Computed values

- AuAgPb₃ (C2, monoclinic): r2SCAN meta-GGA shortest center-to-vertex distance in the Pb coordination polyhedron 2.892 angstrom, maximum first-shell bond length around lead 3.708 angstrom
- PbSi₂Ge₃ (Cm, monoclinic): DFT (PBEsol) shortest center-to-vertex distance in the Pb coordination polyhedron 2.628 angstrom, maximum first-shell bond length around lead 2.700 angstrom
- SnGe₆Pb (Pm, monoclinic): DFT (PBE) shortest center-to-vertex distance in the Pb coordination polyhedron 2.699 angstrom, maximum first-shell bond length around lead 2.752 angstrom